First-principles data

AgBa2O2Cl in R-3m by the RPA on the bulk modulus (on r2SCAN's orbitals) => bulk modulus by the RPA 48 GPa
ThB2C in R-3m by the RPA on the bulk modulus (on r2SCAN's orbitals) => bulk modulus by the RPA 195 GPa